First-principles data

* Ta₂MoSi₂ (P4/mbm), Al at the Si position, 1/12 substitution: DFT-HSE06 DOS within ~0.4 eV of EF 0.433 states/eV per atom
* MgZr3 (Pmmn): HSE12s calculated Eg 0.00 eV
* ScPd₅Te (P4/mmm), neutral vacant Sc site, 28-atom cell, μi = μi(pure element): DFT-PBEsol E_form 4.36 eV
* Mg₂Cd₂Zn₂Se₅S (C2): DFT-PBEsol electron band mass 0.12 m_0
* Sr₂Bi₂O₂Te₃ (C2/m), (010) slab, 6.4 Å slab: vdW-DF2 workfunction 4.31 eV
* Ta4Cr3 (Cmmm), W substituting for Ta (15-fold site), 1 in 16: DFT-r2SCAN a-axis lattice constant 4.868 Å, lattice constant b 8.429 Å, cell parameter along the c axis 5.206 Å, average nearest-neighbor distance at the 15-coordinate dopant site 2.970 Å, per-atom volume change ΔV/V0 -0.543 %
* VNb2TaC4 (R-3m), N substituting for C (next to 3 Nb and 3 Ta), 1 in 16: DFT-HSE06 substitution energy E_sub -0.85 eV
* GdRu₂B₂ (Fddd), (001) slab, 7.3 Å slab: DFT-HSE06 net spin moment 1.40 μ_B/atom